Formula & Symmetry & System & Method & Result & expt. \\
\hline
orthorhombic RbY(TeO$_{3}$)$_{2}$ & Pnma, No. 62 & on the r2SCAN structure & r2SCAN0 & calculated energy gap 5.24 eV & - \\
bixbyite In2O3 & Ia-3 & - & MS2 & length of lattice vector a 10.161 angstrom & a = 10.117 Å (cubic bixbyite, single crystal, flux-grown) \\